DFT results

| Formula | Symmetry | Case | Method | Remark | Result |
|---|---|---|---|---|---|
| ZnPt6Sc | P4/mmm, No. 123 | - | PBEsol | - | electronic density of states near the Fermi level (within about 0.4 eV) 0.666 states/eV per atom |
| Co2PtNi2Al5 | - | (101) film, about 8 Å thick (on the ordered crystal's own axes), with Cu for the outermost Al | r2SCAN | - | electronic density of states near the Fermi level (within about 0.2 eV) 0.390 states/eV per atom; spin polarization near the Fermi level -5.58 %; maximum local spin moment 1.833 μ_B |
| Au7Ag5 | C2/m | In substituting for Ag (next to 5 Ag and 7 Au), 1 in 15 | LDA | doubtful: it includes the strain energy of another functional's geometry | substitution energy -0.51 eV |
| K2MoO2S2 | C2/c | (001) surface, 4.1 Å film | WC | - | ionization energy 5.44 eV |